Simulation summary

According to RPBE, the CNTi2 (10-14) surface [R-3m] (remark: on (10−14), O next to Ti, H to C) has an energy of H2O's fragments side by side in RPBE of -0.21 eV.
According to RPBE, the Ca3InO (1 0 0) surface [Pm-3m] (remark: on the Ca2O side of (100), O next to Ca, H to Ca and In) has an energy of H2O's fragments side by side in RPBE of -1.94 eV.
According to RPBE, the (11-3) surface of Mg7In2 [C2/m] (remark: on (11−3), next to Mg) has an energy of H2O's fragments side by side in RPBE of -1.17 eV.